Q: What does r2SCAN give for a single H2O inserted as an intact molecule or an OH pair into an a-InGaZnO4 model cooled at 3 K/ps (charge 0, as two hydroxyls, with O bonded to Ga at 1.91 Å, Zn at 2.01 Å, Zn at 2.09 Å, and O bonded to Ga at 2.01 Å, In at 2.26 Å) (remark: a learned potential made the glass)?
A: The highest harmonic frequency from a partial Hessian of the defect atoms only is 3657 cm⁻¹ and the mean Bader atomic charge Q_B of the specified O atoms is -1.29 e.

Q: What does HSE06 give for a complex of a F atom occupying an O lattice site and an As atom occupying a Si lattice site in α-quartz silicon(IV) oxide (charge +1, spin 1/2, about C1 symmetry, nucleus: Si with 4 O at 1.59 to 1.67 Å, 3.02 Å from the atom with the most spin) (remark: this charge is never the stable one; the isotropic part lacks core polarization)?
A: The isotropic part of the ²⁹Si hyperfine tensor is 5.32 MHz and the anisotropic ²⁹Si hyperfine constant b (A∥ = a + 2b) is 0.31 MHz.